Simulation summary

Compound & Symmetry & Case & Functional & Calculated Eg^dir [eV] & experiment \\
\hline
In2SeS & R3m & sheet, 2 layers & HSE06@PBE & 1.906 & - \\
GeSiO4 & P2/c & - & DFT (PBEsol) & 3.422 & - \\
BiSbSeTe2 & R3m & - & HSE06 hybrid DFT & 0.201 & - \\
NaTaO3 & Cmcm & - & DFT (PBE) & 3.984 & NaTaO3 (perovskite, Pnma): band gap 4.0 eV (powder, solid-state synthesis at 850 °C) \\
BiSbSe3 & R3m & free-standing 2D crystal, 2 layers & PBE+D3 & 0.423 & - \\
MoSTe & R3m & free-standing 2D crystal, 1 layer & r²SCAN+D3(BJ) & 1.522 & - \\
HfSe8TiZr2 & P2/m & - & r²SCAN+D3(BJ) & 0.426 & - \\
AlCInTe & R3m & - & HSE06@PBE & 1.117 & - \\
InN3ScY(100) surface & C2/m & 9.8 Å film & DFT (PBEsol) & 0.830 & - \\
MgCdCl4 & C2/m & sheet, 1 layer & HSE06 hybrid DFT & 5.729 & - \\
wurtzite CSn(10-10) surface & - & 15.4 Å film, hydrogen-capped & PBE+D3 & 1.516 & - \\
ordered In0.75Ga0.25N(11-20) surface & R3m & 8.6 Å film & PBEsol+D3 & 0.518 & - \\
beta-N4Sn3(10-10) surface & P63/m & 7.6 Å film & HSE06 hybrid DFT & 0.875 & bulk N4Sn3 (γ, spinel, Fd-3m): band gap 1.55 eV \\
Bi2Sb2Se3Te3 & Cm & - & DFT (PBEsol) & 0.196 & - \\
CaCl2(110) surface & Fm-3m & 9.4 Å film & HSE06@PBE & 5.893 & bulk CaCl2 (Pnnm): band gap 10.5 eV (single crystal, XPS and quantum yield) \\
InGaN2 & - & (11-20) film, about 8 Å thick (on the ordered crystal's own axes), with Al for the outermost In & DFT (PBEsol) & 1.167 & - \\